Simulation summary

[HSE06-D3(BJ)//r²SCAN+rVV10] amorphous SiO2 with an OH coverage of 4.1 nm⁻², etch step (*O)2Si(OH)2 + H2O(g) + H2O(g) → (*O)Si(OH)3 + *OH + H2O(g) (H2O breaking the Si-O back bond, with a second H2O as the proton's relay), initial d(Si–O) = 1.60, 1.63, 1.64, 1.64 Å at one Si site, 1.45 nm² supercell (remark: not checked against measurements; a better way to the gas may need less; one patch of a glass that a learned potential made; one site of one small amorphous model; the surface is metastable, as it has a lower form): product desorption energy = 0.70 eV
[RPBE//r²SCAN+rVV10] GaN(0001) with every outermost Ga singly capped (OH:H2O = 3:1), etch step *Ga + *OH + HBr(g) → *Ga-Br + H2O(g) (HBr turning OH into H2O), 1.05 nm² surface cell (remark: not checked against measurements; a better way to the gas may need less; other bonds change too; the polar slab has an unscreened field; the surface is metastable, as it has a lower form): product desorption energy = -0.62 eV